First-principles data

At the DFT (r2SCAN) level, a Zn atom (neighbours O at 1.88, 1.97, 1.98 and 2.05 Å; nearest metal Zn at 2.78 Å) in a-InGaZnO (In:Ga:Zn = 3:1:2) (melt-quench model no. 2, without defects) (remark: not checked against measurements; a learned potential made the glass) shows an initial-state contribution to the Zn 1s binding energy shift from the average over Zn atoms in the defect-free film of -0.05 eV.